Calculated properties

Co3IrSb4P4 [P1]
functional: HSE06
average distance from Co to its 7 nearest neighbors: 2.429 Å

CoAsP [P21/c]
functional: HSE06
average distance from Co to its 7 nearest neighbors: 2.323 Å